{"formula": "Nb5Si3", "sg": "Fmmm, #69", "case": "palladium incorporated on the silicon sublattice (9-fold site), 1 in 12", "xc": "r2SCAN+rVV10", "remark": "doubtful", "substitution energy E_sub [eV]": 2.02}
{"formula": "Lu2Si2O7", "sg": "P2_1/m, #11", "case": "nitrogen incorporated on the oxygen sublattice (site 5 of 5), 1 in 28", "xc": "DFT-PBEsol", "substitution energy E_sub [eV]": 5.48}
{"formula": "Ba4SrIn6", "sg": "P-6m2", "case": "Al substituting for In (10-fold site), 1 in 18", "xc": "PET-OMat-S (machine-learned potential)", "substitution energy E_sub [eV]": 0.47}
{"formula": "Ba3HfTi2O9", "sg": "P-3m1, #164", "case": "antimony incorporated on the titanium sublattice, 1 in 6", "xc": "SCAN+rVV10", "remark": "doubtful: it includes the strain energy of another functional's geometry", "substitution energy E_sub [eV]": 6.52}
{"formula": "Ga5AlAs3Sb3", "sg": "Cm, #8", "case": "tellurium incorporated on the arsenic sublattice (site 3 of 3), 1 in 9", "xc": "DFT-PBEsol", "remark": "doubtful", "substitution energy E_sub [eV]": 0.67}
{"formula": "Fe3ZnSb8", "sg": "P2/m, #10", "case": "silicon incorporated on the antimony sublattice (site 2 of 4), 1 in 16", "xc": "PET-OMat-S (machine-learned potential)", "substitution energy E_sub [eV]": 0.52}
{"formula": "Hf5Si3", "sg": "P63/mcm", "case": "Mg substituting for Hf (15-fold site), 1 in 20", "xc": "r2SCAN+rVV10", "remark": "doubtful: it includes the strain energy of another functional's geometry", "substitution energy E_sub [eV]": 1.48}
{"formula": "Nb2Cu3Si", "sg": "P6_3/mmc, #194", "case": "tantalum incorporated on the niobium sublattice, 1 in 12", "xc": "DFT (r2SCAN)", "substitution energy E_sub [eV]": 0.11}
{"formula": "δ3-MoN", "case": "palladium incorporated on the molybdenum sublattice (site 1 of 2), 1 in 16", "xc": "PET-OMAD-S (machine-learned potential)", "substitution energy E_sub [eV]": 3.48}
{"formula": "HfNiGa", "sg": "P-62m", "case": "Li substituting for Ga, 1 in 9", "xc": "optB88-vdW", "remark": "doubtful: it includes the strain energy of another functional's geometry", "substitution energy E_sub [eV]": 1.37}
{"formula": "LiZr3", "sg": "I4/mmm, #139", "case": "hafnium incorporated on the lithium sublattice, 1 in 8", "xc": "DFT (LDA)", "remark": "doubtful: it includes the strain energy of another functional's geometry", "substitution energy E_sub [eV]": -0.39}
{"formula": "GeBi4Se7", "sg": "P-3m1, #164", "case": "bromine incorporated on the selenium sublattice (site 1 of 4), 1 in 21", "xc": "rev-vdW-DF2", "substitution energy E_sub [eV]": -0.04}
{"formula": "ordered PbSe0.5Te0.5", "sg": "Pmmn, #59", "case": "antimony incorporated on the tellurium sublattice, 1 in 8", "xc": "WC", "substitution energy E_sub [eV]": 1.15}
{"formula": "trigonal BiPO4", "case": "silicon incorporated on the phosphorus sublattice, 1 in 6", "xc": "r2SCAN+D3(BJ)", "substitution energy E_sub [eV]": 1.48}
{"formula": "Ca2Ag4ZnAl3", "sg": "P-4m2", "case": "Pb substituting for Ag (site 3 of 3), 1 in 16", "xc": "DFT (r2SCAN)", "substitution energy E_sub [eV]": -0.13}
{"formula": "ordered YTe0.5S0.5", "sg": "P6_3/mmc, #194", "case": "nitrogen incorporated on the sulfur sublattice, 1 in 8", "xc": "DFT-PBEsol", "substitution energy E_sub [eV]": 1.32}
{"formula": "InAs", "case": "molybdenum incorporated on the indium sublattice, 1 in 16", "xc": "DFT-PBEsol", "remark": "doubtful", "substitution energy E_sub [eV]": 2.47}
{"formula": "Mg2Au9Zn", "sg": "P4/mmm, #123", "case": "mercury incorporated on the gold sublattice (site 1 of 4), 1 in 18", "xc": "WC", "remark": "doubtful: it includes the strain energy of another functional's geometry", "substitution energy E_sub [eV]": 0.01}
{"formula": "Gd2Ni12As7", "sg": "P-6, #174", "case": "yttrium incorporated on the gadolinium sublattice (15-fold site), 1 in 4", "xc": "SevenNet-0 (machine-learned potential)", "substitution energy E_sub [eV]": 0.05}
{"formula": "NbMo3Se6Te2", "sg": "P1, #1", "case": "bismuth incorporated on the tellurium sublattice (next to 1 Mo and 2 Nb), 1 in 4", "xc": "MACE-MPA-0 (machine-learned potential)", "remark": "doubtful: it includes the strain energy of another functional's geometry", "substitution energy E_sub [eV]": 0.91}
{"formula": "In4Ga3As3Sb4", "sg": "P1, #1", "case": "zinc incorporated on the indium sublattice (site 1 of 4), 1 in 8", "xc": "DFT-PBEsol", "substitution energy E_sub [eV]": 0.23}
{"formula": "ordered Sc0.5Ga0.5N", "sg": "P3m1, #156", "case": "tin incorporated on the gallium sublattice, 1 in 9", "xc": "DFT-PBEsol", "substitution energy E_sub [eV]": 1.94}
{"formula": "Nb4CuSi", "sg": "P4/mcc, #124", "case": "platinum incorporated on the copper sublattice, 1 in 4", "xc": "DFT-PBEsol", "substitution energy E_sub [eV]": -1.37}
{"formula": "MoIrSi", "sg": "Pnma, #62", "case": "aluminum incorporated on the silicon sublattice, 1 in 8", "xc": "DFT (r2SCAN)", "substitution energy E_sub [eV]": 0.74}